{"formula": "ordered Cd₀.₅Hg₀.₅S", "sg": "R3m, no. 160", "case": "(112̄0) face, film thickness 6.2 Å", "xc": "DFT (r2SCAN)", "⟨d_NN⟩ [angstrom]": 2.487, "extent of the slab's atomic coordinates along the surface normal [angstrom]": 4.500, "shortest interatomic distance [angstrom]": 2.452}
{"formula": "In₅PAs₂Sb₂", "sg": "Imm2, no. 44", "case": "(100) face, film thickness 4.4 Å", "xc": "DFT (r2SCAN)", "⟨d_NN⟩ [angstrom]": 2.599, "extent of the slab's atomic coordinates along the surface normal [angstrom]": 3.512, "shortest interatomic distance [angstrom]": 2.492}